a-Te-Si (37 at.% Si, balance Te) by r2SCAN+rVV10 (remark: a learned potential made the glass) => density 4.315 g/cm³, Young's modulus 19.2 GPa, mean coordination 2.76, mean bond length 2.527 Å, formation energy 0.0219 eV/atom
amorphous As31Ga29Se40 by r2SCAN with HSE06's shift (remark: a learned potential made the glass; this method failed a lab check: Tauc gap, between like materials) => theoretical Tauc gap 1.47 eV
a-HfLaON (33.7 at.% Hf, 3.7 at.% La, 41.9 at.% O and 20.7 at.% N) by r2SCAN with HSE06's shift (remark: a learned potential made the glass) => theoretical Tauc gap 3.50 eV, refractive index at 633 nm 2.353
a-Se-Ge-As (26 at.% Ge and 24 at.% As, balance Se) by a learned potential => density 4.347 g/cm³, number density 34.28 atoms/nm³, mean coordination 2.767
a-Se-Ge-Te (32 at.% Ge and 8 at.% Te, balance Se) by r2SCAN+rVV10 (remark: a learned potential made the glass) => density 4.276 g/cm³, Young's modulus 15.6 GPa, mean coordination 2.65, mean bond length 2.409 Å, formation energy -0.172 eV/atom
a-Ge-S-Se (28 at.% S and 25 at.% Se, balance Ge) by r2SCAN with HSE06's shift (remark: a learned potential made the glass) => refractive index at 1550 nm 3.032
amorphous Ge44Te45Se11 by r2SCAN with HSE06's shift (remark: a learned potential made the glass) => refractive index at 1550 nm 4.446
amorphous aluminum hafnium zirconium oxide (Hf/(Al+Hf+Zr) = 0.36, Zr/(Al+Hf+Zr) = 0.23) by r2SCAN+rVV10 (remark: a learned potential made the glass) => density 6.270 g/cm³, Young's modulus 142 GPa, mean coordination of the cations 5.60, mean bond length 2.008 Å, formation energy -3.51 eV/atom
amorphous As24Sb11.5Se64.5 by r2SCAN+D3 (remark: a learned potential made the glass) => formation energy -0.0535 eV/atom
a-Ge-Te-Si-Sb (31 at.% Te, 17 at.% Si and 16 at.% Sb, balance Ge) by r2SCAN with HSE06's shift (remark: a learned potential made the glass) => refractive index at 1550 nm 4.538
amorphous tin silicon indium gallium oxide (Si/(Sn+Si+In+Ga) = 0.24, In/(Sn+Si+In+Ga) = 0.18, Ga/(Sn+Si+In+Ga) = 0.17) by r2SCAN+rVV10 (remark: a learned potential made the glass) => density 5.407 g/cm³, Young's modulus 104 GPa, mean coordination of the cations 5.11, mean bond length 1.966 Å, formation energy -2.07 eV/atom
amorphous lanthanum silicon hafnium tantalum oxide (Si/(La+Si+Hf+Ta) = 0.2, Hf/(La+Si+Hf+Ta) = 0.14, Ta/(La+Si+Hf+Ta) = 0.05) by r2SCAN (remark: a learned potential made the glass) => static dielectric constant 19.6
a-SiN0.124 (2.247 g/cm3) by r2SCAN+rVV10 (remark: a learned potential made the glass) => Young's modulus 116 GPa, mean coordination 3.84, mean bond length 2.279 Å, formation energy 0.0837 eV/atom, pressure -3.0 GPa
amorphous Ti85La10Hf5 oxide by r2SCAN+rVV10 (remark: a learned potential made the glass) => density 4.574 g/cm³, Young's modulus 130 GPa, mean coordination of the cations 6.02, mean bond length 2.032 Å, formation energy -3.39 eV/atom
a-HfAlSiON (19.1 at.% Hf, 17.2 at.% Al, 2.7 at.% Si, 43.9 at.% O and 17.1 at.% N) by r2SCAN+rVV10 (remark: a learned potential made the glass) => density 6.855 g/cm³, Young's modulus 156 GPa, mean coordination of the cations 5.15, mean bond length 1.989 Å, formation energy -2.86 eV/atom
amorphous Si35Ge17In12Te36 by r2SCAN with HSE06's shift (remark: a learned potential made the glass; this method failed a lab check: Tauc gap, between like materials) => theoretical Tauc gap 0.567 eV